Computed values

PBEsol gives the band of the Hf-O stretch of O bonded to Hf and three La (mixed with the La-O stretch of O bonded to Hf and three La; one mode per cell) at the reacting site before the step O-H* + O-HfCl3* → (O)2HfCl2* + HCl (earlier: HfCl4 binds at O-H and loses Cl as HCl) on hydroxylated h-La2O3(0001) (10.0 OH nm⁻²) (1.2 nm² surface cell) (remark: one of several forms of this termination) an average interatomic distance in the bonds that stretch of 1.958 angstrom.
PBEsol predicts that the band of the O-H stretch of weakly hydrogen-bonded OH bonded to Si (the higher in wavenumber of 2 such; one mode per cell) at the reacting site before the step O-Hf(C5H5)2Cl* + H2O → O-Hf(C5H5)2(OH)* + HCl (earlier: HfCp2Cl2 binds at O-H and loses Cl as HCl) on hydroxylated α-cristobalite SiO2(101) (single silanols, 4.9 OH/nm²) (1.6 nm² surface cell) has an average interatomic distance in the bonds that stretch of 0.978 angstrom.
PBEsol predicts that the band of the Ga-O stretch of O bonded to Ga and Si (one mode per cell) at the reacting site before the step O-H* + O-SiH2(NEt2)* → (O)2SiH2* + HNEt2 (earlier: SiH2(NEt2)2 binds at O-H and loses NEt2 as HNEt2) on amorphous InGaZnO4 slab bearing 6.9 OH per square nanometer of surface (1.2 nm² surface cell) (remark: one small patch, and a learned potential made the glass) has an average interatomic distance in the bonds that stretch of 1.809 angstrom.
rev-vdW-DF2 gives the band of the C-C stretch of CH bonded to two C and Co (mixed with the bend of CH bonded to two C and Co; the higher in wavenumber of 2 such; 2 modes per cell) at the reacting site after the step CoCp(CO)2 → Co(C5H5)(CO)* + CO* on bare Ir(111) (1.0 nm² cell) (remark: the product may have lower forms) an average interatomic distance in the bonds that stretch of 1.430 angstrom.
r2SCAN+rVV10 predicts that the band of the antisymmetric C-H stretch of CH2 bonded to N and Ru (one mode per cell) at the reacting site after the step NMe2* → MeN=CH2* + H* (earlier: NMe2 is adsorbed alone) on bare Ru(0001) (1.0 nm² cell) (remark: the product may have lower forms) has an average interatomic distance in the bonds that stretch of 1.100 angstrom and a longitudinal interatomic force constant (Cartesian IFC) of the bond of 27.9 eV/Å².
rev-vdW-DF2 predicts that the band of the antisymmetric C-H stretch of CH3 bonded to Al and Rh (2 modes per cell) at the reacting site before the step Cl* + AlMe2* → AlMe2Cl (earlier: AlMe2Cl monomer dissociates at its bond to Cl) on pristine Rh(111) (1.0 nm² surface cell) has an average interatomic distance in the bonds that stretch of 1.106 angstrom.
PBEsol predicts that the band of the C-C stretch of CH3 bonded to C (mixed with the N-C stretch of CH2 bonded to C and N; the 3rd highest in wavenumber of 3 such; one mode per cell) at the reacting site after the step Hf(NEtMe)4 → Hf(NEtMe)3* + NEtMe* on Si3N4(0001) (β phase, clean surface) (1.5 nm² surface cell) (remark: the product may have lower forms) has an average interatomic distance in the bonds that stretch of 1.523 angstrom.
PBEsol gives the band of the N-H stretch of weakly hydrogen-bonded NH bonded to three Ga (one mode per cell) at the reacting site before the step N-H* + HfCl4 → N-HfCl3* + HCl on (10-10) surface of GaN with one NH2 group bonded to each outermost gallium and one hydrogen atom to each outermost nitrogen (1.0 nm² surface cell) an average interatomic distance in the bonds that stretch of 1.040 angstrom.
rev-vdW-DF2 gives the band of the antisymmetric N-C stretch of CH3 bonded to N (mixed with the bend of CH bonded to two C and Hf; rock of CH3 bonded to N; the 3rd highest in wavenumber of 3 such; one mode per cell) at the reacting site after the step HfCp(NMe2)3 → Hf(C5H5)(NMe2)2* + NMe2* on bare Si(100), with buckled dimers (p(2×2)) (1.2 nm² cell) (remark: the product may have lower forms) an average interatomic distance in the bonds that stretch of 1.484 angstrom.
PBEsol gives the band of the symmetric Ge-B stretch of BH2 bonded to two Ge (one mode per cell) at the reacting site after the step B2H6(g) → BH3* + BH3(g) (at the two atoms of one dimer (bare Ge and bare Ge)) on otherwise H-covered Ge(001)-2×1 (2.6 nm² cell) (remark: the product may have lower forms) an average interatomic distance in the bonds that stretch of 2.163 angstrom.
rev-vdW-DF2 predicts that the band of the antisymmetric Al-O stretch of O bonded to three Al and Mo (the higher in wavenumber of 2 such; one mode per cell) at the reacting site after the step MoF6 → MoF5* + F* on bare α-Al2O3(0001) slab (1.4 nm² surface cell) (remark: the product may have lower forms) has an average interatomic distance in the bonds that stretch of 1.842 angstrom.
PBEsol gives the band of the C-H stretch of CH3 bonded to C (mixed with the C-H stretch of CH2 bonded to C and Ga; one mode per cell) at the reacting site after the step O-H* + GaEt3 → O-GaEt2* + C2H6 on hydroxylated m-HfO2(-111) with 2.3 terminal and 2.3 bridging OH groups per nm² (1.3 nm² surface cell) (remark: the product may have lower forms) an average interatomic distance in the bonds that stretch of 1.106 angstrom.
rev-vdW-DF2 gives the band of the antisymmetric Pt-O stretch of O bonded to three Pt (2 modes per cell) at the reacting site after the step RuO4 → RuO3* + O* on pristine Pt(111) (1.1 nm² surface cell) (remark: the product may have lower forms) an average interatomic distance in the bonds that stretch of 2.049 angstrom.
PBEsol predicts that the band of the antisymmetric Cu-N stretch of N bonded to two C and two Cu (mixed with the skeletal bend at N bonded to two C and two Cu; one mode per cell) at the reacting site after the step SiMe3(NMe2) → SiMe3* + NMe2* on pristine Cu(100) (1.0 nm² surface cell) (remark: the product may have lower forms) has an average interatomic distance in the bonds that stretch of 1.983 angstrom.